Calculated properties

Crystal & System & Method & Remark & Vertical -1 → 0 transition level above the valence band maximum of orthorhombic HfO$_2$ [eV] & Franck-Condon shift in the final state of the -1 → 0 charge transition [eV] & ΔQ (0/-1) [amu^½ Å] \\
\hline
an O vacancy near the interface of orthorhombic HfO2(100) on amorphous SiO2 & 0.6 Å into the amorphous SiO2 from interface 1, at a site bonded to 1 Hf + 1 Si & HSE06 & one site in one model; a metastable level; this method missed its lab check; includes rebonding & 3.31 & 2.32 & 9.0 \\